Computed values

At the r2SCAN meta-GGA level, an In atom (bonded to 5 O; 2.60 Å from the defect) at an O vacancy holding two H (charge +2; as one H on metal and a hydroxyl; the missing O was bonded to 4 In; nearest metals In at 2.1 Å, In at 2.3 Å, In at 2.3 Å, In at 2.7 Å and Zn at 3.7 Å) in amorphous indium-zinc oxide (2:1 In:Zn) (remark: such values missed their lab check, which had only other elements; a learned potential made the glass) shows a ¹¹⁵In NMR quadrupolar coupling parameter C_Q of 51 MHz and a η_Q of 0.36.
At the PBEsol on rescaled r2SCAN geometries level, Fᵢ migration in Ti₂AlN in P6₃/mmc (remark: not checked against measurements) shows an E_m in the (001) plane (w/o ZPE) of 1.12 eV and a ZPE-corrected (001) in-plane migration barrier (ZPE from r2SCAN) of 1.11 eV.
According to harmonic transition-state theory on optB88-vdW//rev-vdW-DF2, the reaction IrCp(CO)2* → Ir(CO)2* + (Cp)* on Ir(111) precovered with 5.0 O per nm² (A = 1.61 nm²) (remark: the same calculation in rev-vdW-DF2 missed its lab check on clean surfaces' barriers; an adsorbate's ring lies on the surface, and has nearly left its metal; DFT didn't follow the whole path; may be too fast, as any rise to the separated fragments isn't counted) has a log10(k_f/s⁻¹) at 200 °C of 8.4, a log10(k_f/s⁻¹) at 300 °C of 9.2 and a log10(k_f/s⁻¹) at 400 °C of 9.8.
At the r2SCAN+rVV10 level, the SnS-type SiGeSeTe monolayer with an upper Si–Te sublayer and a lower Ge–Se sublayer (uniform P reversal with clamped lattice, s the all-atom path length) (remark: not checked against measurements) shows a polar shift of the metal sublattice along the armchair (AC) direction at s = 0.09 Å of 0.38 Å, a polar shift of the metal sublattice along the armchair (AC) direction at s = 0.22 Å of 0.29 Å, a polar shift of the metal sublattice along the armchair (AC) direction at s = 0.32 Å of 0.22 Å, a polar shift of the metal sublattice along the armchair (AC) direction at s = 0.42 Å of 0.13 Å and a polar shift of the metal sublattice along the armchair (AC) direction at s = 0.56 Å of 0.00 Å.
At the DFT (PBEsol) level, polar o-ZrO₂ with 6.25% of the cations replaced by Nd and 1.56% of the O sites left vacant as compensation ((001) thin film, in-plane biaxial strain 0%, one Zr₃₀Nd₂O₆₃ quasirandom supercell, homogeneous ferroelectric switching with the path passing through the tetragonal polymorph) (remark: the same calculation in r2SCAN+rVV10 missed its lab check; real films switch at far lower fields) shows an intrinsic coercive field from the maximum slope of the switching path, forward of 7.0 MV/cm and an intrinsic coercive field from max. dE/dP along the path, backward switching of 3.4 MV/cm.
At the r2SCAN ΔSCF on r2SCAN+rVV10 geometries level, a C atom (in C4H10Al; bonded to 2 H, C and Al; one of 2 alike) of the adsorbed product of the step O-H* + AlEt3 → O-AlEt2* + C2H6 on hydroxylated (001) surface of monoclinic ZrO₂ with 7.5 bridging OH groups per nm² (surface coverage 0.93 nm⁻²) (remark: its lab check passed, but had no case like this; the product may have lower forms) shows a BE(C 1s) relative to E_vac of the surface prior to adsorption (single-line experimental calibration) of 288.00 eV.
According to HSE06 on r2SCAN geometries, an O atom (bonded to 2 In, 1 Ga and 1 Zn; 3.31 Å from the defect) at an O vacancy (charge +2; the missing O was bonded to 1 Ga and 2 Zn; nearest metals Zn at 2.0 Å, Ga at 2.4 Å, Zn at 2.7 Å, Zn at 2.8 Å and Ga at 3.3 Å) in amorphous 2:1:3 indium-gallium-zinc oxide (remark: such values missed their lab check; a learned potential made the glass; includes a lasting rearrangement of the glass) has a nuclear quadrupole coupling constant C_Q of ¹⁷O of 3.09 MHz.
According to HSE06 hybrid DFT, an Au(Sn) center in rutile SnO₂ in P4₂/mnm (charge -1, spin 1, about D2h symmetry, nucleus: O with 2 Sn at 2.02 Å and 1 Au at 2.13 Å, 2.13 Å from the atom with the most spin, mean of 2 alike) (remark: the ground state is unsure) has a ¹⁷O HFC principal value A_ii (lowest in magnitude) of -49.1 MHz, an oxygen-17 hyperfine interaction tensor eigenvalue with the middle absolute value of -49.6 MHz, a ¹⁷O principal hyperfine coupling constant (largest in magnitude) of -80.8 MHz and an A_iso^core(¹⁷O) of 7.88 MHz.
According to ωB97X-D3(BJ), the transition state for the gas-phase protolysis reaction Ir(OH)₂F₄ + H₂O → Ir(OH)₃F₃ + HF (spin quartet) has a H-F distance (forming bond) of 2.20 Å and a MBO of the forming H–F bond of 0.00.
According to harmonic transition-state theory on r2SCAN+rVV10//rev-vdW-DF2, SiI₃OCH(CH₂N(CH₃)₂)(CH₃)* → dmap* + SiI₃* over NiSi(010), Ni/Si termination, axes b < a < c (dmap: 1-dimethylamino-2-propoxide) (remark: the same calculation in rev-vdW-DF2 missed its lab check on barriers; an adsorbate has partly split; the path may rise further; it probably has a faster way to split; only an estimate, as no saddle converged) has a log10 of the backward rate constant in site⁻¹ s⁻¹ at 300 °C and unit coverages of -5.3.
At the G0W0@ωB97X-D3(BJ)//ωB97X-D3(BJ) level, gaseous Ti(SiMe3)(OMe)3 (name: trimethoxo(trimethylsilyl)titanium) (remark: not checked against measurements) shows an ionization energy of occupied level 7, counted from the highest, degenerate levels grouped of 13.3 eV, an ionization energy of occupied level 8, counted from the highest, degenerate levels grouped of 14.0 eV, an ionization energy of occupied level 9, counted from the highest, degenerate levels grouped of 15.1 eV, an ionization energy of occupied level 10, counted from the highest, degenerate levels grouped of 15.1 eV, an ionization energy of occupied level 11, counted from the highest, degenerate levels grouped of 15.3 eV and an ionization energy of occupied level 12, counted from the highest, degenerate levels grouped of 15.5 eV.
At the r2SCAN meta-GGA level, an O atom (of a hydroxyl; neighbours Ga at 1.94 Å (which has 4 O), Zn at 2.04 Å (4 O), Zn at 2.10 Å (4 O); H at 0.983 Å; 0.98 Å from the defect) at interstitial H (charge -1; as a hydroxyl; nearest metals Ga at 2.3 Å, Zn at 2.4 Å, Zn at 2.6 Å, Zn at 2.7 Å and Zn at 3.0 Å) in amorphous Ga-Zn oxide (Ga:Zn = 1:2) (remark: such values missed their lab check; a learned potential made the glass; metals trap two of the electrons, and in HSE06 such forms are almost never as stable as charge +1; includes a lasting rearrangement of the glass) shows a nuclear quadrupole coupling constant C_Q of ¹⁷O of -5.26 MHz and a η_Q of 0.41.
According to r2SCAN on HSE06 geometries, the N(O)–N(O) complex in hexagonal La₂O₃ (charge +1, spin 1/2, on the O site with 6 La at a mean 2.73 Å and the O site with 4 La at a mean 2.39 Å, about Cs symmetry, nucleus: La with 6 O at 2.33 to 2.73 Å and 1 N at 2.91 Å, 2.91 Å from the atom with the most spin, mean of 2 alike) (remark: this charge is never the stable one; the isotropic part lacks core polarization) has an isotropic part of the ¹³⁹La hyperfine tensor of -1.07 MHz and a b(¹³⁹La) (A∥ = a_iso + 2b) of 2.66 MHz.
At the PW6B95-D3(BJ)//ωB97X-D3(BJ) level, the reactant complex of the gas-phase insertion WBr5 + SiHCl → W(SiHBrCl)Br4 (doublet) (remark: not checked against measurements; strong spin-orbit coupling is left out) shows a ΔH_298 with respect to the isolated reactants of -130.1 kJ/mol.
At the r2SCAN meta-GGA level, a Zn atom (neighbours O at 1.98, 2.00, 2.06 and 2.35 Å; H at 1.68 Å; nearest metal Zn at 2.65 Å; 1.68 Å from the defect) at interstitial H (charge -1; as H on metal; nearest metals Zn at 1.7 Å, In at 1.9 Å, Zn at 2.6 Å, In at 3.2 Å and In at 3.3 Å) in amorphous 5:1:3 indium-gallium-zinc oxide (remark: such values missed their lab check; a learned potential made the glass; usually not the lowest form at this charge; includes a lasting rearrangement of the glass) shows a ⁶⁷Zn C_Q of 17.3 MHz and a η_Q of 0.67.
According to rev-vdW-DF2//r2SCAN+rVV10, the reaction Cl* + H* → HCl(g) (recombinative desorption) at two bonded surface atoms (Ga-Cl and As-H) on otherwise clean GaAs(111)A-2×2 (1.66 nm² cell) (remark: not checked against measurements) has an energy of reaction to the separated products of 0.85 eV, a reaction energy to the adsorbed products, before desorption of 0.63 eV and a desorption energy of the gas-phase product of 0.22 eV.
At the r2SCAN meta-GGA level, the B(Ga)–Be(Ga) complex in wurtzite GaN (charge 0, Cs symmetry, local vibrational mode: the highest of 11, shared by the defect's Be and B) shows a fractional contribution to the kinetic energy of the mode from one nitrogen atom located 1.66 Å from the defect boron of 0.03, a fractional contribution to the kinetic energy of the mode from one nitrogen atom located 1.65 Å from the defect boron of 0.02, a fractional contribution to the kinetic energy of the mode from one nitrogen atom located 1.71 Å from the defect beryllium of 0.02 and a tilt of the defect Be atom's oscillation direction away from the c-axis of 87 deg.
According to DFT (PBEsol), the band of the symmetric N-C stretch of CH3 bonded to N (the lower in wavenumber of 2 such; one mode per cell) at the reacting site after the step SiMe2(NMe2)2 → SiMe2(NMe2)* + NMe2* on bare α-Al₂O₃(0001) slab (simulation cell of 1.4 nm²) (remark: other bonds also changed, which the equation doesn't show; the product may have lower forms) has a mean bond distance of the stretching bonds of 1.485 Å.
According to r2SCAN+rVV10, polar orthorhombic ZrO₂ (Pca2₁) with N on 3.12% of anion sites, charge-compensated by vacancies on 1.56% of O sites ((001) film, +2% biaxial strain, Zr₃₂O₆₁N₂ supercell, uniform switching with polar and spacer layers exchanging roles) (remark: this method missed its lab check; the path passes a structure below both polar states; real films switch at far lower fields) has an intrinsic coercive field from the maximum slope of the switching path, forward of 21.0 MV/cm and an intrinsic coercive field from max. dE/dP along the path, backward switching of 20.8 MV/cm.
At the rev-vdW-DF2 level, the band of the C-H stretch of CH3 bonded to three Mo (the lower in wavenumber of 2 such; one mode per cell) at the reacting site after the step Pt(MeCp)Me3 → Pt(MeCp)Me2* + Me* on clean Mo(110) surface (simulation cell of 1.1 nm²) (remark: other bonds also changed, which the equation doesn't show; the product may have lower forms) shows a mean bond distance of the stretching bonds of 1.138 Å.
At the PBEsol ΔSCF on HSE06 geometries level, an Al atom (bonded to 4 O at 1.80 to 1.87 Å; 1.9 Å from the defect's centre; 2.6 Å into the amorphous Al2O3 from the interface) at an O vacancy (charge 0; 1.0 Å into the amorphous Al2O3 from the interface) in a stack of amorphous Al2O3 on β-Ga2O3(-201) (remark: atoms' shifts narrowly missed their lab check; one small model of the interface; the glass has partly ordered; the frozen core made Al's shifts 12% off in test molecules) shows an Al 2p BE shift vs. the same atom without the defect of -0.10 eV, an initial-state term of ΔE_B(Al 2p) relative to the same atom in the defect-free model of 0.34 eV and a final-state component of the Al 2p CLS vs. the same atom in the defect-free cell of -0.44 eV.
At the r2SCAN molecular dynamics level, the recoil ejection of TiCl from the surface of initially clean TiN(100) surface with Cl added to a coverage of 5.6 × 10¹⁴ cm⁻² (individual trajectory after a 8.294 eV surface-normal kick toward the vacuum on TiCl as a whole, linked to the slab by 5 Ti–N bonds, its Ti located 2.25 Å below the uppermost atom, 0.71 nm² cell at 0 K) shows a magnetic moment enclosed by the atom-centred spheres of the TiCl at a simulation time of 157.31 fs of 2.00 μB.
According to r2SCAN meta-GGA, a metal with a share of the trapped electrons at an O vacancy holding one H (charge -1; with two electrons trapped on metals) in amorphous 1:3:6 indium-gallium-zinc oxide (remark: such values missed their lab check; a learned potential made the glass; most sites may ionize in a larger cell; some sites include a lasting rearrangement of the glass; most sites are probably less stable than at charge +1) has an absolute ⁶⁷Zn C_Q (mean of 21 sites where that metal is Zn) of 25.7 MHz, a lower end of the range of ⁶⁷Zn C_Q magnitudes across 21 sites occupied by zinc of 8.0 MHz, a greatest magnitude of C_Q = e²qQ/h for ⁶⁷Zn among 21 sites where the species is Zn of 49.9 MHz and a 1σ spread in the magnitude of C_Q(⁶⁷Zn) across 21 Zn sites of 10.8 MHz.
At the r2SCAN meta-GGA level, an In atom (bonded to 6 O; 3.59 Å from the defect) at an O vacancy (charge 0; the missing O was bonded to 1 In, 2 Ga and 1 Zn; nearest metals Ga at 1.8 Å, In at 1.8 Å, Zn at 2.5 Å, Ga at 2.5 Å and Ga at 3.5 Å) in amorphous In-Ga-Zn oxide (In:Ga:Zn = 3:2:1) (remark: not checked against measurements; a learned potential made the glass; with the core hole its sign may differ) shows a ΔE_B(In 1s, initial state) with respect to the pristine-film In average of 0.32 eV and an initial-state indium 1s core-electron binding energy minus that of the same atom without the defect of 0.14 eV.